Computed values

When MoTeO6 (Pc, #7) is calculated with r²SCAN, the modulus of elasticity in shear is 85 GPa and the E-modulus is 189 GPa.
When Na2Ti4Nb5N11 (P-6m2) is calculated with r²SCAN, the modulus of elasticity in shear is 147 GPa and the E-modulus is 361 GPa.